tetragonal TlAgCd$_2$Se$_4$ [I-42m]; HSE06 hybrid DFT; calculated minimum direct band gap: 0.68 eV